PBE-D3 gives Hf in MER-type silica with 0 Ge a host–guest binding energy for CH3CN of 101 kJ/mol, a calculated density of 1.98 g/cm3 and a restricting pore diameter of 2.5 Å.